Calculations on a sheet of FeBr2 (+1% biaxial strain in its plane) with MACE-MPA-0 (machine-learned potential) yield a lowest optical phonon frequency at Γ (imaginary shown as negative) of 76.83 cm⁻¹.
Calculations on Ti (titanium) (Fm-3m, No. 225) with PBE (remark: doubtful: it includes the strain energy of another functional's geometry) yield a ΔE vs. BCC of -53.33 meV atom⁻¹.
With PBEsol, we obtain for Bi2O2Se (I4/mmm) (+3.6% biaxial strain in the (110) plane, other dimensions held) (remark: without LO-TO splitting) a highest optical phonon frequency at Γ of 422 cm⁻¹.
With PBE, we obtain for KLaTi2O6 (Amm2, No. 38) (ε_[001] = -1%, uniaxial) (remark: without LO-TO splitting) a highest optical phonon frequency at Γ of 704 cm⁻¹.
Calculations on V3Mn3Ga2N2 (P-4m2, No. 115) ((110) biaxial strain, ε = -1%) with MACE-MPA-0 (machine-learned potential) yield a volume of 11.8 Å^3/atom.
With PW91, we obtain for LaLuF6 (P2/m, No. 10) a calculated band-gap energy of 6.44 eV.
With PET-OMAD-S (machine-learned potential), we obtain for Ba2SrSi6 (P-3m1) (-0.75% biaxial strain in the (10-10) plane) a volume of 23.7 Å^3/atom.
Calculations on ZrSiC2 (R3m, No. 160) (under uniaxial strain of +2.25% in the [0001] direction, other dimensions fixed) with PBEsol (remark: doubtful) yield a static relative permittivity of 21.4.
Calculations on low cristobalite (silica) ((001) biaxial strain, ε = -1.5%) with PBEsol (remark: doubtful) yield a lowest optical phonon frequency at Γ (imaginary shown as negative) of 37.43 cm⁻¹.
Calculations on MgTe3 (P-42_1m, No. 113) ((001) biaxial strain, ε = -3%) with PBEsol yield a strain perpendicular to the (001) plane of 3.499 %.
Calculations on Mo3P (trimolybdenum phosphide) (I-42m, No. 121) ((001) biaxial strain, ε = +0.5%) with PET-OMAD-S (machine-learned potential) yield a strain energy per atom of 0.847 meV atom⁻¹ and an average in-plane stress (σxx + σyy)/2 (tensile > 0) of 1.894 GPa.
Calculations on CaTaO3 (Pm-3m, No. 221) (lattice fixed to that of SrTaO3) with MACE-MPA-0 (machine-learned potential) yield a vL (polycrystal) of 5.888 km s⁻¹, a transverse sound velocity vt of the polycrystalline aggregate of 2.776 km s⁻¹ and a θD from the mean sound velocity of 391.7 K.